γ-silicon nitride [Fd3̄m, No. 227], at 15 GPa by WC (remark: doubtful: it includes the strain energy of another functional's geometry) -> enthalpy relative to the P63/m structure -167.7 meV/atom
Sn3Sb4 [Fd-3m], at 3 GPa by DFT-PBE (remark: doubtful: it includes the strain energy of another functional's geometry) -> enthalpy relative to the P63/m structure 184.1 meV/atom